First-principles data

Formula  Symmetry  Case  Theory  Result
Hf₆CN₅  C2/m  isolated Cu impurity  DFT (r2SCAN)  ΔH_sol(Cu) 1.34 eV; ΔH_sol(Cu) at saturation 1.34 eV; ΔV per Cu atom -0.7 Å³; heat of solution at saturation minus that from the element 0.00 eV
ordered W₀.₂₅Mo₀.₇₅  Fm-3m  isolated Cu impurity  DFT (r2SCAN)  ΔH_sol(Cu) 1.15 eV; ΔH_sol(Cu) at saturation 1.15 eV; ΔV per Cu atom -3.4 Å³; Cu–vacancy binding energy 0.18 eV
Co₂FeMn  P4/mmm  isolated Cu impurity  DFT (r2SCAN)  ΔH_sol(Cu) 0.36 eV; ΔH_sol(Cu) at saturation 0.36 eV; ΔV per Cu atom 5.2 Å³; heat of solution at saturation minus that from the element 0.00 eV
Nb₂Ti  C2/m  isolated Cu impurity  DFT (r2SCAN)  ΔH_sol(Cu) 0.03 eV; ΔH_sol(Cu) at saturation 0.38 eV; ΔV per Cu atom -6.8 Å³; heat of solution at saturation minus that from the element 0.35 eV
ordered TiGe₀.₅Si₁.₅  Pmmn  isolated Cu impurity  DFT (r2SCAN)  ΔH_sol(Cu) -0.18 eV; ΔH_sol(Cu) at saturation -0.06 eV; ΔV per Cu atom -2.9 Å³; heat of solution at saturation minus that from the element 0.12 eV
Zr2TiN  Immm  dilute Cu solute  DFT (r2SCAN)  ΔH_sol(Cu) 2.25 eV; ΔH_sol(Cu) at saturation 2.84 eV; ΔV per Cu atom -6.1 Å³; heat of solution at saturation minus that from the element 0.60 eV
Hf3Fe8Sn  R3m  dilute Cu solute  DFT (r2SCAN)  ΔH_sol(Cu) 0.32 eV; ΔH_sol(Cu) at saturation 0.36 eV; ΔV per Cu atom 1.7 Å³; heat of solution at saturation minus that from the element 0.04 eV
TiNb2Mo  Immm  dilute Cu solute  DFT (r2SCAN)  ΔH_sol(Cu) 0.04 eV; ΔH_sol(Cu) at saturation 0.39 eV; ΔV per Cu atom -3.7 Å³; heat of solution at saturation minus that from the element 0.35 eV
Ti₅N₂  C2/c  isolated Cu impurity  DFT (r2SCAN)  ΔH_sol(Cu) 1.84 eV; ΔH_sol(Cu) at saturation 2.19 eV; ΔV per Cu atom 12.1 Å³; heat of solution at saturation minus that from the element 0.35 eV
ZrScN₂  P4/mmm  isolated Cu impurity  DFT (r2SCAN)  ΔH_sol(Cu) 1.35 eV; ΔH_sol(Cu) at saturation 1.35 eV; ΔV per Cu atom -0.4 Å³; heat of solution at saturation minus that from the element 0.00 eV
Ir₄Fe  I4/m  isolated Cu impurity  DFT (r2SCAN)  ΔH_sol(Cu) 0.25 eV; ΔH_sol(Cu) at saturation 0.25 eV; ΔV per Cu atom -0.5 Å³; heat of solution at saturation minus that from the element 0.00 eV
PtNb  Pmma  isolated Cu impurity  DFT (PBEsol)  ΔH_sol(Cu) 0.40 eV; ΔH_sol(Cu) at saturation 0.40 eV; ΔV per Cu atom -2.2 Å³; heat of solution at saturation minus that from the element 0.00 eV
GaCo₈Hf₃  R3m  isolated Cu impurity  DFT (r2SCAN)  ΔH_sol(Cu) -0.38 eV; ΔH_sol(Cu) at saturation -0.29 eV; ΔV per Cu atom -1.4 Å³; heat of solution at saturation minus that from the element 0.09 eV
NbTiC₂  R-3m  isolated Cu impurity  DFT (r2SCAN)  ΔH_sol(Cu) 2.68 eV; ΔH_sol(Cu) at saturation 2.68 eV; ΔV per Cu atom 8.4 Å³; heat of solution at saturation minus that from the element 0.00 eV
Zr₂CN  R-3m  isolated Cu impurity  DFT (r2SCAN)  ΔH_sol(Cu) 2.10 eV; ΔH_sol(Cu) at saturation 2.16 eV; ΔV per Cu atom 10.7 Å³; heat of solution at saturation minus that from the element 0.06 eV
LiPt7  Fm-3m  dilute Cu solute  DFT (r2SCAN)  ΔH_sol(Cu) -0.59 eV; ΔH_sol(Cu) at saturation 0.07 eV; ΔV per Cu atom 0.6 Å³; heat of solution at saturation minus that from the element 0.66 eV